Q: What does PBE give for a sheet of Si5GeP6?
A: The alloy formation energy referenced to the corresponding GeP and SiP sheets is 4.969 meV atom⁻¹.